First-principles data

- sigma-Ta2Al (space group P42/mnm), +3.6% biaxial strain in the (110) plane, other dimensions held: r²SCAN electronic DOS in a window of about ±0.4 eV centered on the Fermi energy 0.615 states/eV per atom, strain-induced change in total energy 54.91 meV atom⁻¹, average in-plane stress (σ_xx + σ_yy)/2 (tensile > 0) 13.24 GPa
- Pt3O8 (space group R-3, No. 148), (0001)-plane biaxial strain: +1%: revTPSS electronic DOS in a window of about ±0.4 eV centered on the Fermi energy 0.642 states/eV per atom
- Mo4Ru6CoNi (space group Cm, No. 8), -1.5% strain applied along the [001] axis: r2SCAN+rVV10 electronic DOS in a window of about ±0.4 eV centered on the Fermi energy 0.984 states/eV per atom
- Ti2Sn2SSe7 (space group P3m1, No. 156): vdW-DF2 electronic DOS in a window of about ±0.4 eV centered on the Fermi energy 0.511 states/eV per atom
- Mg4Hg2STe5 (space group P3m1, No. 156): optB88-vdW electronic DOS in a window of about ±0.4 eV centered on the Fermi energy 0.365 states/eV per atom
- TaV3B4 (space group Cm, No. 8), ordered variant in Cm: r²SCAN electronic DOS in a window of about ±0.4 eV centered on the Fermi energy 0.299 states/eV per atom
- Ti6Al3C2N (space group P6322, No. 182), (0001)-plane biaxial strain: +0.75%: r²SCAN electronic DOS in a window of about ±0.4 eV centered on the Fermi energy 0.382 states/eV per atom, strain-induced change in total energy 1.360 meV atom⁻¹, average in-plane stress (σ_xx + σ_yy)/2 (tensile > 0) 2.579 GPa
- Ag8In3Sn (space group R3m), +2% uniaxial strain along [0001]: r2SCAN+SOC electronic DOS in a window of about ±0.4 eV centered on the Fermi energy 0.333 states/eV per atom
- Zr2WVS8 (space group Pmm2): rev-vdW-DF2 electronic DOS in a window of about ±0.4 eV centered on the Fermi energy 0.538 states/eV per atom, spin polarization P close to the Fermi level 19.86 %, largest single-site spin moment (m_max) 0.877 μB
- SrPb3 (space group R-3m): r²SCAN electronic DOS in a window of about ±0.4 eV centered on the Fermi energy 0.469 states/eV per atom
- Al3B5N6As2 (space group Pmm2): vdW-DF-cx electronic DOS in a window of about ±0.4 eV centered on the Fermi energy 0.220 states/eV per atom
- C26H12Br4FeO2S12 (space group C2/c, No. 15), (001)-plane biaxial strain: -2%: r2SCAN+D3(BJ) electronic DOS in a window of about ±0.4 eV centered on the Fermi energy 0.103 states/eV per atom, spin polarization P close to the Fermi level -32.30 %, largest single-site spin moment (m_max) 3.839 μB
- Ca5Ir3S12 (space group P-62m, No. 189), [1-100] axis strained by +1.6%, remaining dimensions unchanged: PBEsol electronic DOS in a window of about ±0.4 eV centered on the Fermi energy 0.620 states/eV per atom, strain-induced change in total energy 1.225 meV atom⁻¹, uniaxial stress σ (positive in tension) 1.050 GPa
- PtNi2Al3 (space group P4/mmm, No. 123), lattice parameters set to MnNi2Al3 values: PBEsol electronic DOS in a window of about ±0.4 eV centered on the Fermi energy 0.393 states/eV per atom
- Cu4ZnCdAl2Te8 (space group Amm2), +1% biaxial strain in the (001) plane: TASK electronic DOS in a window of about ±0.4 eV centered on the Fermi energy 0.498 states/eV per atom
- CrPt12Zn3 (space group P4/mmm, No. 123): r²SCAN electronic DOS in a window of about ±0.4 eV centered on the Fermi energy 0.796 states/eV per atom, spin polarization P close to the Fermi level 13.19 %, largest single-site spin moment (m_max) 3.017 μB
- W5Te8 (space group C2/m, No. 12), -0.75% strain applied along the [001] axis: PBEsol electronic DOS in a window of about ±0.4 eV centered on the Fermi energy 0.552 states/eV per atom, strain-induced change in total energy 0.513 meV atom⁻¹, uniaxial stress σ (positive in tension) -0.979 GPa
- Ta7Cu6 (space group R-3m, No. 166), (0001)-plane biaxial strain: +1.5%: PBEsol electronic DOS in a window of about ±0.4 eV centered on the Fermi energy 0.779 states/eV per atom, strain-induced change in total energy 7.138 meV atom⁻¹, average in-plane stress (σ_xx + σ_yy)/2 (tensile > 0) 5.303 GPa
- EuIn2 (space group Imma, No. 74): r²SCAN electronic DOS in a window of about ±0.4 eV centered on the Fermi energy 1.416 states/eV per atom, spin polarization P close to the Fermi level 81.47 %, Voigt–Reuss–Hill shear modulus 25.20 GPa, polycrystalline Young's modulus (Hill) 63.08 GPa, max. Γ phonon freq. (computed cell) 156.5 cm^-1, largest single-site spin moment (m_max) 7.017 μB
- Ti2WCN2 (space group I4mm, No. 107), at 8 gigapascals: HSE06 electronic DOS in a window of about ±0.4 eV centered on the Fermi energy 0.286 states/eV per atom
- cubic scandium dodecaboride, at 3 gigapascals: r²SCAN electronic DOS in a window of about ±0.4 eV centered on the Fermi energy 0.076 states/eV per atom
- Nb2WSi3C6 (space group P3m1, No. 156), sheared by +6.75% between the [11-20] and [0001] axes: SCAN (remark: doubtful: the average over energy may be far from the value at the Fermi level itself, and can even change the other way) electronic DOS in a window of about ±0.4 eV centered on the Fermi energy 0.351 states/eV per atom
- Ti2NbAl9 (space group C2/m, No. 12), under biaxial strain of +3% in the (001) plane, other dimensions fixed: LDA electronic DOS in a window of about ±0.4 eV centered on the Fermi energy 0.377 states/eV per atom
- CuAsTe (space group Pbcn, No. 60): r2SCAN+rVV10 electronic DOS in a window of about ±0.4 eV centered on the Fermi energy 0.185 states/eV per atom